Calculated properties

Crystal	Symmetry	System	Method	Remark	Result
diamond cubic silicon	Fd-3m	substitutional S impurity paired with a substitutional Bi impurity, charge 0, spin 1/2, about Cs symmetry, nucleus: Si with 4 Si at 2.34 to 2.36 Å, 5.82 Å from the atom with the most spin, mean of 2 alike	DD-PBE0 on HSE06 geometries	probably depends on the cell's size	net spin on the atom (in its Voronoi cell) 0.005 electrons
reaction Rh(EtCp)(cod)* + O* → Rh(cyclo[C(CHCH3)CHCHCHCH])(cod)* + OH* on Rh(211)	-	cod: 1,5-cyclooctadiene	harmonic transition-state theory on rev-vdW-DF2	this method missed its lab check on barriers; an adsorbate's ring lies on the surface, and has nearly left its metal; the barrier may be far too high, as the path may not begin at the reactant's lowest pose	log10 of the forward rate constant in s⁻¹ (200 °C, per site at unit coverages) -0.9; log10 of the forward rate constant in s⁻¹ (300 °C, per site at unit coverages) 1.4; log10 of the forward rate constant in s⁻¹ (400 °C, per site at unit coverages) 3.0
α-cristobalite SiO2(101) with 4.9 single silanols per nm²	-	reaction O-H* + B(OiPr)3 → O-B(OiPr)2* + iPrOH (first ligand exchange), 1.63 nm² cell	r2SCAN+rVV10	charges from the smooth valence density	Bader charge of the reacting B atom at the transition state 2.40 e
C2H4 on aminated m-HfO2(001) (3.8 bridging NH2 and 3.8 bridging OH per nm²)	-	undissociated, 0.95 molecules/nm²	rev-vdW-DF2//r2SCAN+rVV10	not checked against measurements; the surface is metastable, as it has a lower form	adsorption energy (negative if bound) -0.28 eV